Simulation summary

Crystal; System; Functional; Result
clean copper (111) surface; "reaction [C2H3O2]* + HfCp(OMe)3 → OMe* + [C2H3O2]Hf(C5H5)(OMe)2* (HfCp(OMe)3 = (cyclopentadienyl)trimethoxohafnium) at a full inhibitor layer of acetic acid (bound by AcOH → C2H3O2* + ½ H2; 6.7 per nm²), less one molecule per cell,, lateral cell area: 1.48 nm²"; r²SCAN+rVV10; "TS Hf···O distance, shorter reacting contact 2.23 angstrom; longer forming-or-breaking Hf-O distance at the TS 3.51 angstrom; O–Cu distance between the reacting atoms in the transition state 1.89 angstrom"
w-CoO(0001) with a bridging OH density of 5.7 × 10¹⁴ cm⁻² (Co native oxide model); "reaction HfCl4 → HfCl3* + Cl* at a full inhibitor layer of (dimethylamino)trimethylsilane (bound by SiMe3(NMe2) + H* → SiC3H9* + C2H7N; 2.8 per nm²), less one molecule per cell,, lateral cell area: 1.40 nm²"; r²SCAN+rVV10; "Hf–O distance between the reacting atoms in the transition state 1.97 angstrom; Cl–Co distance between the reacting atoms in the transition state 2.25 angstrom; Hf–Cl distance between the reacting atoms in the transition state 3.58 angstrom"